First-principles data

Mo2VHf in P2/m, monoclinic by PBEsol => min. optical phonon freq. at Γ (imag. as negative) 125.0 1/cm
SnBa2Si2O8 in P4bm, tetragonal by MACE-MPA-0 (machine-learned potential) => min. optical phonon freq. at Γ (imag. as negative) 13.77 1/cm
PbSrPI in Pmm2, orthorhombic by PET-OMAD-S+D3(BJ) (machine-learned potential) => min. optical phonon freq. at Γ (imag. as negative) -42.89 1/cm
ZrSiO4 in C2/m by MACE-MPA-0 (machine-learned potential) => min. optical phonon freq. at Γ (imag. as negative) -219.7 1/cm
HgNa3 in Fm-3m, cubic, pressure: 4.5 GPa by PET-OMat-S (machine-learned potential) => min. optical phonon freq. at Γ (imag. as negative) 95.26 1/cm
CuMgO2 in P-6m2, hexagonal by PBE => min. optical phonon freq. at Γ (imag. as negative) 213.9 1/cm
HfPdAl in F-43m, on the lattice of HfAuAl by PBEsol => min. optical phonon freq. at Γ (imag. as negative) 158.3 1/cm
Ti2PbBaO6 in I4mm, tetragonal by PBE => min. optical phonon freq. at Γ (imag. as negative) 84.59 1/cm, average electronic part of the relative permittivity 5.727, zero-frequency electronic refractive index (directional average) 2.393, birefringence Δn (ne − no) -0.134
Pb2ZrBa3O9 in P-3m1, trigonal by PBEsol => min. optical phonon freq. at Γ (imag. as negative) -86.85 1/cm
Li6PBi in P-6m2, +1.5% biaxial strain in the (0001) plane by PBEsol => min. optical phonon freq. at Γ (imag. as negative) 77.23 1/cm
Al2V3Ti3C4 in P-3m1, trigonal by SevenNet-l3i5 (machine-learned potential) => min. optical phonon freq. at Γ (imag. as negative) 49.59 1/cm
ordered Zr0.5Ti0.5O2 in C2/m, monoclinic, under biaxial strain of +0.75% in the (010) plane by PET-OMat-S (machine-learned potential) => min. optical phonon freq. at Γ (imag. as negative) 100.9 1/cm
rutile titania, under biaxial strain of -1.2% in the (100) plane by PBEsol => min. optical phonon freq. at Γ (imag. as negative) 102.4 1/cm, average electronic part of the relative permittivity 7.887, zero-frequency electronic refractive index (directional average) 2.808 [measured: unstrained TiO2 (rutile, P42/mnm): electronic permittivity 7.3 (square of refractive index), refractive index 2.584 (at 618 nm)]
TaBiBa2O6 in Pmm2, orthorhombic, under biaxial strain of +1.5% in the (100) plane by PBE => min. optical phonon freq. at Γ (imag. as negative) -51.25 1/cm, average electronic part of the relative permittivity 4.539, zero-frequency electronic refractive index (directional average) 2.131
Sr3PbTi2O9 in P4/mmm by SevenNet-l3i5 (machine-learned potential) => min. optical phonon freq. at Γ (imag. as negative) -248.4 1/cm
ordered In0.75Ga0.25Te in I422, tetragonal by LDA => min. optical phonon freq. at Γ (imag. as negative) -44.70 1/cm
luzonite-type In0.75Ga0.25As in P-43m, cubic by LDA (remark: doubtful) => min. optical phonon freq. at Γ (imag. as negative) 50.44 1/cm
ordered Hg0.5Zn0.5S in P3m1, trigonal by SevenNet-0 (machine-learned potential) => min. optical phonon freq. at Γ (imag. as negative) 45.84 1/cm
Sr2SbF in P4/mmm by SevenNet-0 (machine-learned potential) => min. optical phonon freq. at Γ (imag. as negative) 51.04 1/cm
thallium bismuth telluride (TlBiTe2) in R-3m, rhombohedral by r²SCAN => min. optical phonon freq. at Γ (imag. as negative) 41.81 1/cm
ordered ZnSe0.5Te0.5 in P3m1, trigonal, under biaxial strain of +0.75% in the (11-20) plane by PET-OMat-S (machine-learned potential) => min. optical phonon freq. at Γ (imag. as negative) 43.61 1/cm
GePb2C2Sn in P3m1, trigonal by PET-MAD-S 1.6 (machine-learned potential) => min. optical phonon freq. at Γ (imag. as negative) 32.17 1/cm
GeO in P4/nmm, at 1 GPa by LDA => min. optical phonon freq. at Γ (imag. as negative) 133.3 1/cm
ordered Si0.625Ge0.375 in P-43m, cubic by PBEsol => min. optical phonon freq. at Γ (imag. as negative) 96.30 1/cm